DFT results

According to HSE06, a manganese dopant on a silicon site in sinoite (Si2N2O) (charge -2, spin 5/2, about C1 symmetry, nucleus: Mn with 1 O at 1.92 Å and 3 N at 1.99 to 2.02 Å, part of the defect and with the most spin) (remark: not checked against measurements) has an e²Qq/h (⁵⁵Mn) of -30.4 MHz and an EFG asymmetry (Vxx − Vyy)/Vzz of 0.46.
According to PBEsol on HSE06 geometries, the hafnium-nitrogen pair (Hf_Si–N_O) in alpha-quartz SiO2 (charge +1, spin 1, about C1 symmetry, nucleus: Si with 3 O at 1.59 to 1.60 Å and 1 N at 1.81 Å, 1.81 Å from the atom with the most spin) (remark: the isotropic part lacks core polarization) has an isotropic HFCC of ²⁹Si of 28.2 MHz and an axial spin-dipolar term b of the ²⁹Si A-tensor (A∥ = a_iso + 2b) of -0.90 MHz.